First-principles data

Task: estimate the PBE result for FeSi-type RuSi [P213].
Answer: Voigt–Reuss–Hill shear modulus 99.38 GPa, modulus of elasticity (Hill average) 256.8 GPa, elastic stiffness constant C11 291.7 GPa, elastic stiffness constant C12 163.0 GPa and elastic stiffness constant C44 132.9 GPa

Q: What does PBE give for cubic NaBiZr2O6 [Fm-3m]?
A: The atomic volume is 14.2 Å³/atom.